Calculated properties

Compound & Space group & System & Method & Remark & Result & measured \\
\hline
CsHSe & P2$_{1}$/m & - & HSE & - & computed lowest direct band-gap energy E$_{dir}$ 3.670 eV; harmonic average of the effective mass of holes over crystal directions 1.046 m₀ & - \\
LiNbO3-type SnZnO$_{3}$ & R3c & $\mathrm{Bi_{Zn}}$ defect, 1 out of 8 & GGA-PBEsol & - & computed largest eigenvalue gap in the neighborhood of the Fermi level 1.083 eV; computed energy of the lowest unoccupied state relative to the highest occupied state 0.000 eV & undoped SnZnO3 (R3c): band gap = 3.4 eV \\
GaBiSe$_{3}$ & P2$_{1}$/m & - & HSE & - & volume per atom 31.4 Å3/atom & - \\
Hg$_{2}$Cd$_{2}$MgS$_{5}$(100) & Imm2 & 8.2 Å slab & HSEsol & - & ionization potential (IP) 6.42 eV & - \\
PtTi$_{2}$(100) & I4/mmm & 7.8 Å slab & GGA-PBEsol & - & near-Fermi-level density of states (DOS, window half-width ≈ 0.2 eV) 1.193 states/eV per atom & - \\
MoCu$_{2}$Se$_{4}$ & P-42m & freestanding sheet, 2L & HSE & - & EA 4.21 eV & - \\
Ba3Ta2TiO9 & P-3m1 & neutral Ta vacancy, 45-atom cell, from the pure elements & HSE & doubtful: it includes the strain energy of another functional's geometry & formation enthalpy -0.06 eV & - \\
AlGa$_{6}$Sb$_{7}$ & Cm & $\mathrm{Ge_{Ga}}$ defect (site 2 of 6), 1 out of 18 & r²SCAN & doubtful & ΔE$_{sub}$ 1.17 eV & - \\
Hf4ZrC5 & I4/mmm & neutral Hf interstitial, 50-atom cell, from the pure elements & GGA-PBEsol & - & formation enthalpy 10.15 eV & - \\
SrAu2SnS4 & I222 & (010) surface, 19.0 Å film & r2SCAN-L & - & EA 4.04 eV & - \\
La$_{2}$Ce$_{4}$CoSn$_{2}$ & Amm2 & - & AM05+SOC & doubtful: it includes the strain energy of another functional's geometry & mixing enthalpy with respect to P-62m La$_{6}$CoSn$_{2}$ and P-62m Ce$_{6}$CoSn$_{2}$ 32.88 meV per atom & - \\
Sn$_{2}$VSe$_{6}$ & R-3 & freestanding sheet, thickness 1 layer & HSE06+D3(BJ) & not the ground state; doubtful & electron work function 5.92 eV & - \\
CsIF(110) & I4/mmm & 6.2 Å slab & mBEEF & - & EA 2.82 eV & - \\
CdZn3Se4 & R3m & neutral Zn vacancy (site 1 of 3), 32-atom cell & GGA-PBEsol & doubtful: the moment doesn't fit the electron count, so bands are partly filled on this k-mesh & total magnetization of the cell 0.865 μ_B; maximum local spin moment 0.102 μ_B & - \\
CrMn$_{2}$GeN(100) & I4/mcm & 5.2 Å slab & GGA-PBEsol & - & total magnetic moment per atom 0.98 μB per atom & - \\
Cu$_{8}$Sb & - & (110)-oriented slab, ca. 11 Å thick, outermost copper exchanged for manganese & r²SCAN & - & total magnetic moment per atom 1.39 μB per atom & - \\
Al$_{2}$B$_{4}$N$_{5}$P & R3 & freestanding sheet, 2L & PBEsol+D3 & doubtful & ionization potential (IP) 5.39 eV & - \\
Cu3AsSe4 & I-42m & Cd substituting for As, 1 in 4 & r²SCAN & - & lattice constant a 5.559 Å; cell length c 11.17 Å; doped-site bond distance d$_{avg}$, averaged over the 4 nearest neighbours 2.599 Å; ΔV$_{atom}$/V$_{atom}$ 0.693 % & - \\
Cr4CoGaS8 & F-43m & P substituting for S (next to 1 Co and 3 Cr), 1 in 32 & HSE12s & doubtful: the cells may be in different spin or electronic states, so their differences needn't come from the stated change & total magnetization of the cell 59 μ_B & - \\
Al$_{2}$NiTi & P3m1 & $\mathrm{Zn_{Ni}}$ defect, 1 out of 9 & r²SCAN & - & near-Fermi-level density of states (DOS, window half-width ≈ 0.4 eV) 0.662 states/eV per atom & - \\
SnTe2 & P-3m1 & - & SG4 & - & volume per atom 29.6 Å3/atom & - \\
Ba3Ag4Sn2 & C2/m & (010) surface, 7.2 Å film & GGA-PBEsol & - & near-Fermi-level density of states (DOS, window half-width ≈ 0.2 eV) 0.672 states/eV per atom & - \\
VNb$_{5}$(110) & C2/m & 12.2 Å slab & HSE & - & near-Fermi-level density of states (DOS, window half-width ≈ 0.2 eV) 0.945 states/eV per atom & - \\
AlCoLa(001) & P2$_{1}$/c & 10.1 Å slab & HSE12 & - & electron work function 2.98 eV & - \\